Computed values

spinel CdGa$_2$O$_4$ (+1% biaxial strain in the (001) plane) was studied in MACE-MPA-0 (machine-learned potential), where its mean atomic volume equals 12 Å³ per atom. Within r²SCAN, LuTaO4 (space group I-4m2) is found to have a hole eff. mass (directional harmonic avg.) of 2.857 m_e. Within PET-OMat-S (machine-learned potential), γ-ZrH (space group P4$_2$/mmc, no. 131) (at 6 GPa) is found to have a lowest zone-center optical phonon frequency (negative if imaginary) of 162.2 cm⁻¹. A nanosheet of CdI$_2$ was studied in LDA, where its lowest zone-center optical phonon frequency (negative if imaginary) equals 54.31 cm⁻¹.